Calculated properties

| crystal | symmetry | case | method | remark | result |
|---|---|---|---|---|---|
| Ba₂AlSi | Amm2 | - | vdW-DF2 | - | DOS within ~0.2 eV of E_F 0.833 states/eV per atom; average Fermi velocity 2.063 10⁵ m/s |
| Nb2Si3C5 | R3m | - | r²SCAN | doubtful: two programs disagree under PBEsol | length of lattice vector c 40.63 Å |
| WAlS₃O | P1̄ | - | HSE06 | - | formation energy per atom -0.85 eV/atom |
| InGa₂AlAs₄ | Pmm2 | (001) plane strained biaxially by -1.6% | HSE06 | - | calculated E_gap 1.32 eV |
| In₃AlAs₂Sb₂ | Pmm2 | - | PBEsol | - | lowest Γ-point phonon frequency excluding acoustic modes (imaginary reported as negative) 34.37 1/cm |
| BaPtZn₂Ge | I4mm | - | r²SCAN+SOC | - | formation energy per atom -0.57 eV/atom |
| LaFeGa₅ | P4/mmm | - | PET-OMat-S (machine-learned potential) | not the ground state; without LO-TO splitting | maximum zone-center phonon frequency (no LO-TO splitting) 233 1/cm |
| CaMgScAg3 | I4/mmm | - | r²SCAN | - | formation energy per atom -0.24 eV/atom |